Q: What does r2SCAN+rVV10 give for a single HF molecule on free-standing monolayer hexagonal BN with a four-atom nanopore centred on a missing N, rimmed by 6 atoms each with one H (at the equilibrium physisorption geometry)?
A: The center-of-mass distance from the midplane of the sheet is 1.51 Å, the in-plane separation between the molecular center of mass (COM) and the center of the defect is 1.07 Å, the angle between the line from the molecule's F to its H and the normal that points away from the sheet is 132 degrees, the Bader charge of the molecule is -0.07 e, the minimum distance between H of the molecule and N of the sheet is 1.72 Å and the minimum distance between H of the molecule and B of the sheet is 2.16 Å.

Q: What does rev-vdW-DF2 give for Al(CH3O)(CH3)2* → Al(CH3)2* + CH3O* on D0₂₃ ZrAl3(110) (Al-terminated)?
A: The Al-O bond length in the transition state (breaking bond) is 2.27 Å, the abs(ν_imag) at the TS, rigid slab is 37 cm^-1, the net atomic Bader charges summed over the adsorbate in the transition state is -0.79 e and the ZPE(TS) − ZPE(reactant state) is -0.03 eV.

Q: What does PBE0-D3(BJ)//ωB97X-D3(BJ) give for the gas-phase protolysis SiH2Cl2 + CH3C(O)OH → SiHCl2OC(CH3)(O) + H2 (remark: the same calculation in ωB97M-V missed its lab check on activation energies)?
A: The activation enthalpy at 298 K relative to the separated reactants on the singlet surface is 60.6 kJ mol⁻¹.

Task: estimate the RPBE//r2SCAN+rVV10 result for the reaction O-H* + O-Ti(OEt)3* → (O)2Ti(OEt)2* + EtOH (later ligand exchange; following O-H* + Ti(OEt)4 → O-Ti(OEt)3* + EtOH; the grafted Ti is bonded to one O and one OH of the surface) on anatase TiO2(001) ALD starting surface with 4.7 terminal hydroxyls (OH) per nm² (1.28 nm² slab cell) (remark: not checked against measurements).
Answer: ΔE_rxn (separated products) -0.48 eV, energy change of reaction to the separated products at the most favorable site identified -0.57 eV, ΔE(ads. products), pre-desorption reaction energy -0.31 eV and desorption energy of the volatile product -0.17 eV